Simulation summary

formula & case & functional & remark & change in band position relative to the Fermi level in cation plane 1 on introducing the defect [eV] & change in band position relative to the Fermi level in cation plane 2 on introducing the defect [eV] & change in band position relative to the Fermi level in cation plane 3 on introducing the defect [eV] & change in band position relative to the Fermi level in cation plane 4 on introducing the defect [eV] & change in band position relative to the Fermi level in cation plane 5 on introducing the defect [eV] & change in band position relative to the Fermi level in cation plane 6 on introducing the defect [eV] \\
\hline
wurtzite Al$_{0.67}$Sc$_{0.33}$N(0001) thin-film capacitor with its top and bottom Pt(111) electrodes shorted together & 8 cation planes thick, ordered alloy with zigzag chains of the rarer cation, fcc Pt strained to fit the film, abrupt single-domain model, polarized from bottom to top, with one N vacancy in the layer of cation plane 5 from the bottom, one per 55 Å², neutral cell, planes counted from the interface that the polarization points away from & r2SCAN+rVV10 & not checked against measurements & -0.18 & -0.35 & -0.57 & -0.79 & -1.03 & -0.62 \\
short-circuited W(110)/Hf$_{0.5}$Zr$_{0.5}$O$_2$(001)/W(110) capacitor with a polar Pca2_1 film & thickness 8 cation planes, ordered alloy, bcc W electrodes strained onto the film, abrupt single-domain, P with respect to cubic fluorite, polarized bottom→top, an extra H atom sitting between cation planes 6 and 7 counted from the bottom, one per 79 Å², no net cell charge, planes counted from the interface the polarization points away from & r2SCAN+rVV10 & not checked against measurements & -0.05 & -0.13 & -0.19 & -0.26 & -0.33 & -0.40 \\